Computed values

PBEsol gives wurtzite Al0.75Sc0.25N with Ca on 2.08% of the cation sites and Si on 2.08% of the cation sites (stress-free, one quasi-random Al34Sc12SiCaN48 cell, lowest unconstrained path found for polarization reversal in 48 formula units) (remark: not checked against measurements) an activation barrier for ferroelectric switching of 68.9 meV per formula unit. r2SCAN predicts that AlN (wurtzite), Sr content 25% and Hf content 25% of cation sites (stress-free, one quasi-random Al24Sr12Hf12N48 cell, lowest unconstrained path found for polarization reversal in 48 formula units) (remark: not checked against measurements; the path passes a structure below both polar states) has an activation barrier for ferroelectric switching of 15.3 meV per formula unit. LDA gives wurtzite ZnO with Cd on 25% of the cation sites ((0001) film at 0% biaxial strain, one quasi-random Zn36Cd12O48 cell, lowest unconstrained path found for polarization reversal in 48 formula units) (remark: not checked against measurements) an activation barrier for ferroelectric switching of 59.6 meV per formula unit. LDA gives polar orthorhombic (Pca21) HfO2 with La on 6.25% of the cation sites and compensating vacancies on 1.56% of the O sites ((111) film at -1% biaxial strain, one quasi-random Hf30La2O63 cell, lowest unconstrained path found for polarization reversal in 32 formula units) (remark: not checked against measurements) an activation barrier for ferroelectric switching of 38.6 meV per formula unit. LDA predicts that AlN (wurtzite), Be content 8.33% and Si content 8.33% of cation sites (stress-free, one quasi-random Al40Be4Si4N48 cell, uniform polarization reversal through the layered hexagonal structure) (remark: not checked against measurements) has an activation barrier for ferroelectric switching of 204.7 meV per formula unit, a ΔE between final and initial polarization states, E_final − E_initial, with dopants kept on their original sites of -2.0 meV per formula unit and a half of the polarisation reversal 2P_s along the c-axis of 138.9 μC cm⁻². PBEsol predicts that polar orthorhombic (Pca21) HfO2 with Mg on 6.25% of the cation sites and compensating vacancies on 3.12% of the O sites ((111) film at 0% biaxial strain, one quasi-random Hf30Mg2O62 cell, lowest unconstrained path found for polarization reversal in 32 formula units) (remark: not checked against measurements) has an activation barrier for ferroelectric switching of 36.2 meV per formula unit. r2SCAN gives polar orthorhombic (Pca21) Hf0.5Zr0.5O2 with Zn on 3.12% of the cation sites and compensating vacancies on 1.56% of the O sites ((001) film at -2% biaxial strain, one quasi-random Zr16Hf15ZnO63 cell, uniform polarization reversal with the polar and spacer layers swapping roles) (remark: not checked against measurements) an activation barrier for ferroelectric switching of 63.3 meV per formula unit, a ΔE between final and initial polarization states, E_final − E_initial, with dopants kept on their original sites of 23.7 meV per formula unit and a half of the polarisation reversal 2P_s along the c-axis of 55.1 μC cm⁻². LDA gives yttrium-doped wurtzite Al0.67Sc0.33N (16.7% of cation sites) ((0001) film at +3% biaxial strain, one quasi-random Al24Sc16Y8N48 cell, lowest unconstrained path found for polarization reversal in 48 formula units) (remark: not checked against measurements) an activation barrier for ferroelectric switching of 17.1 meV per formula unit. r2SCAN predicts that polar o-HfO2 co-doped on the cation sublattice with Sr (3.12%) and Nb (6.25%) (stress-free, one quasi-random Hf29Nb2SrO64 cell, uniform polarization reversal through the tetragonal structure) (remark: not checked against measurements) has an activation barrier for ferroelectric switching of 63.9 meV per formula unit, a ΔE between final and initial polarization states, E_final − E_initial, with dopants kept on their original sites of -6.3 meV per formula unit and a half of the polarisation reversal 2P_s along the c-axis of 51.7 μC cm⁻². PBEsol predicts that polar orthorhombic (Pca21) Hf0.5Zr0.5O2 with Tb on 12.5% of the cation sites and compensating vacancies on 3.12% of the O sites (stress-free, one quasi-random Hf14Zr14Tb4O62 cell, lowest unconstrained path found for polarization reversal in 32 formula units) (remark: not checked against measurements) has an activation barrier for ferroelectric switching of 63.3 meV per formula unit. r2SCAN predicts that Al0.67Sc0.33N (wurtzite), Zn content 4.17% and Si content 4.17% of cation sites (stress-free, one quasi-random Al28Sc16Si2Zn2N48 cell, uniform polarization reversal through the layered hexagonal structure) (remark: not checked against measurements) has an activation barrier for ferroelectric switching of 98.8 meV per formula unit, a ΔE between final and initial polarization states, E_final − E_initial, with dopants kept on their original sites of 3.3 meV per formula unit and a half of the polarisation reversal 2P_s along the c-axis of 113.3 μC cm⁻². r²SCAN+rVV10 predicts that polar orthorhombic (Pca21) Hf0.5Zr0.5O2 with Gd on 12.5% of the cation sites and compensating vacancies on 3.12% of the O sites ((001) film at +2% biaxial strain, one quasi-random Hf14Zr14Gd4O62 cell, uniform polarization reversal with the polar and spacer layers swapping roles) (remark: not checked against measurements) has an activation barrier for ferroelectric switching of 32.1 meV per formula unit, a ΔE between final and initial polarization states, E_final − E_initial, with dopants kept on their original sites of 28.7 meV per formula unit and a half of the polarisation reversal 2P_s along the c-axis of 33.5 μC cm⁻².